## wurtzite aluminum nitride, Pt substituting for Al, charge +1, spin 1, about C3v symmetry, nucleus: N with 3 Al at 1.94 Å and 1 Pt at 2.03 Å, 2.03 Å from the atom with the most spin
DD-PBE0 on HSE06 geometries results
isotropic ¹⁴N hyperfine coupling a: 0.51 MHz
axial ¹⁴N hyperfine coupling b (A∥ = a + 2b): -1.06 MHz
quadrupole coupling eQVzz/h of ¹⁴N: 4.85 MHz
net spin on the atom (in its Voronoi cell): 0.032 electrons